ordered Hf₁.₅Zr₁.₅CN (space group R3), 1 + 1 superlattice by LDA => cell volume per atom 14.0 Å³ per atom
ordered Zr₀.₅Ti₀.₅Si₀.₅Ge₀.₅ (space group Pm) by PET-OMAD-S (machine-learned potential) => cell volume per atom 16.4 Å³ per atom